Simulation summary

## amorphous Al70Mg30 oxide
r2SCAN+rVV10 results
remark: a learned potential made the glass; this method failed its lab check; its conductivities tend to be low
kAF (T = 100 K): 0.603 W/m·K
kAF (T = 150 K): 0.949 W/m·K
kAF (T = 200 K): 1.21 W/m·K
kAF (T = 250 K): 1.39 W/m·K
kAF (T = 400 K): 1.69 W/m·K
kAF (T = 500 K): 1.78 W/m·K